Calculated properties

formula; system; theory; remark; infrared intensity lost (per cell, as that of one line of the same height) [km/mol]
alpha-cristobalite SiO₂ (101) surface carrying 4.9 × 10¹⁴ single silanols/cm²; loss peak (mostly the antisymmetric C-H stretch of CH3 bonded to Si) in the infrared difference spectrum (after less before, reacting groups only, field normal to the surface, 20 cm-1 line width) of the step O-SiMe3* + HfCl4 → O-HfCl3* + SiMe3Cl (earlier: SiMe3(NMe2) binds at O-H and loses NMe2 as HNMe2), cell area 1.6 nm²; r²SCAN+rVV10; "not checked against measurements; the product may have lower forms"; 16
OH-terminated amorphous InGaZnO₄ (6.9 OH nm⁻²); "loss peak (mostly the O-H stretch of hydrogen-bonded OH bonded to Ga and In; the higher in wavenumber of 2 such) in the infrared difference spectrum (after less before, reacting groups only, field normal to the surface, 20 cm-1 line width) of the step O-SiH2(NEt2)* + H2O → O-SiH2(OH)* + HNEt2 (earlier: SiH2(NEt2)2 binds at O-H and loses NEt2 as HNEt2), cell area 1.2 nm²"; r²SCAN+rVV10; "not checked against measurements; one small patch, and a learned potential made the glass; the product may have lower forms"; 11